Calculated properties

trigonal Hf₂BCl₂ [P3̄m1] by r2SCAN+rVV10 -> D_calc 7.83 g/cc, energy above the lowest-energy combination of other phases -83 meV/atom, cohesive energy per atom 6.08 eV atom⁻¹, total DOS at the Fermi energy 0.20 per eV per atom
tetragonal SrAuO₂ [P4/mmm] by r2SCAN+rVV10 -> D_calc 8.84 g/cc, energy above the lowest-energy combination of other phases 154 meV/atom, cohesive energy per atom 4.50 eV atom⁻¹, total DOS at the Fermi energy 0.11 per eV per atom
hexagonal KSrAu₂Sb₂ [P6̄m2] by r2SCAN+rVV10 -> D_calc 7.14 g/cc, energy above the lowest-energy combination of other phases 10 meV/atom, cohesive energy per atom 3.40 eV atom⁻¹, total DOS at the Fermi energy 0.36 per eV per atom
orthorhombic MgSnSeBr₂ [Cmcm] by r2SCAN+rVV10 -> D_calc 4.63 g/cc, energy above the lowest-energy combination of other phases 41 meV/atom, cohesive energy per atom 3.37 eV atom⁻¹
tetragonal RbTaWO₆ [P4₁] by r2SCAN -> D_calc 6.49 g/cc, cohesive energy per atom 6.45 eV atom⁻¹
trigonal Hf₂Se [P3̄m1] by r2SCAN -> D_calc 11.51 g/cc, cohesive energy per atom 5.95 eV atom⁻¹, total DOS at the Fermi energy 0.287 per eV per atom
rhombohedral Bi₂CdHfO₆ [R3] by r2SCAN -> D_calc 9.08 g/cc, energy above the lowest-energy combination of other phases 44 meV/atom, cohesive energy per atom 4.90 eV atom⁻¹
PdPS [Pbcn] by optB86b-vdW -> D_calc 5.15 g/cc, energy above the lowest-energy combination of other phases -58 meV/atom; vs lab value: density = 5.23 g/cm³ (single crystal, from lattice constants, X-ray diffraction)
rhombohedral Mg₅HgGa₃Al [R3m] by r2SCAN -> D_calc 4.84 g/cc, energy above the lowest-energy combination of other phases 80 meV/atom, cohesive energy per atom 2.21 eV atom⁻¹, total DOS at the Fermi energy 0.32 per eV per atom
orthorhombic KNa(NO₂)₂ [Fddd] by r2SCAN -> D_calc 2.08 g/cc, energy above the lowest-energy combination of other phases 43 meV/atom, cohesive energy per atom 3.79 eV atom⁻¹
α-Ti₃AlC₂ by r2SCAN -> D_calc 4.25 g/cc, energy above the lowest-energy combination of other phases -9 meV/atom, cohesive energy per atom 6.36 eV atom⁻¹, total DOS at the Fermi energy 0.28 per eV per atom; vs lab value: density = 4.2 g/cm³ (312 MAX phase)
tetragonal KCl₄ [I4₁/amd] by r2SCAN+rVV10 -> D_calc 2.10 g/cc, cohesive energy per atom 2.18 eV atom⁻¹, total DOS at the Fermi energy 0.114 per eV per atom
cubic Sc₃Sb [Pm3̄m] by PBEsol -> D_calc 4.90 g/cc, total DOS at the Fermi energy 1.19 per eV per atom
monoclinic KCu₃S₂ [C2/m] by PBE -> D_calc 4.43 g/cc, energy above the lowest-energy combination of other phases 56 meV/atom, cohesive energy per atom 3.40 eV atom⁻¹; vs lab value: density = 4.46 g/cm³ (CsAg3S2 type, X-ray density, X-ray diffraction)
tetragonal LiYC [P4/nmm] by HSE06 -> D_calc 4.40 g/cc
TaO(PO4) [P21] by r2SCAN -> D_calc 5.42 g/cc, cohesive energy per atom 6.42 eV atom⁻¹